Simulation summary

At the r2SCAN level, hexagonal CaAlAsO in P63mc (remark: signs depend on the cell's orientation) shows a Pockels coefficient (r33) of -0.05 pm/V. At the r2SCAN + SOC level, orthorhombic LaNi4Pd in Cmmm shows a magnetic anisotropy constant of 0.026 MJ/m³ and a magnetic anisotropy energy of 0.0037 meV per magnetic atom. At the r2SCAN level, orthorhombic BaSr2In in Immm shows a field gradient Vzz (Ba) of -7.76 ×10²¹ V/m², a field gradient's asymmetry (Ba) of 0.51, a quadrupole coupling size (Ba) of 44.3 MHz, a highest NQR line (Ba) of 23.1 MHz and a field gradient's asymmetry (Sr) of 0.03. According to r2SCAN + SOC, monoclinic Ag2Mn2AlS6 in C2/m has an orbital moments (spins along [1 0 0.39], Ag) of 0.005 μB.